Computed values

HSEsol predicts that the (100) face of SrMg2InGe (I4mm) (4.5 Å slab) has a N(E) within ~0.2 eV of EF of 0.450 states/eV per atom.

PBEsol predicts that Cu on the Au site (next to 11 Au and 1 Ti) in TiAu8 (I4/mmm) (1 out of 24) has an energy of substitution of 0.06 eV.